First-principles data

Calculations on the reaction H2* → 2 H* on Ru(0001) precovered with 11.8 O per nm² (1.02 nm² cell) with rev-vdW-DF2 (remark: this method missed its lab check on clean surfaces' barriers) yield a reverse activation barrier from the separately adsorbed products of 0.47 eV and an energy of the transition state relative to the gas-phase reactant of 0.19 eV.

Calculations on the reaction Si2H6* → 2 SiH3* on Mo(110) precovered with 2.9 (CH3)3CN per nm² (1.75 nm² cell) with optB88-vdW//rev-vdW-DF2 (remark: the same calculation in rev-vdW-DF2 missed its lab check on clean surfaces' barriers; an adsorbed state may be short-lived; the path may rise further; only an estimate, as no saddle converged) yield a reverse activation barrier from the separately adsorbed products of 3.51 eV.

Calculations on the reaction SiCH3* + H* → CH4* + Si* on Si-terminated tetragonal MoSi2(112) precovered with 14.5 O per nm² (A = 1.24 nm²) with rev-vdW-DF2 (remark: this method missed its lab check on clean surfaces' barriers; the surface itself rearranges; the layer rearranges into a higher form than its reference, and a lower one may exist; the layer has a lower arrangement that the search missed; may include a further rebuilding of the surface; the products may have a lower form, or attract) yield a reverse activation barrier from the separately adsorbed products of 0.75 eV.